DFT results

Pb4CdS5 in R-3m / r²SCAN / formation energy from the elements: -0.69 eV per atom
rhombohedral RbBiS2 in R-3m, rhombohedral / PBEsol / formation energy from the elements: -0.81 eV per atom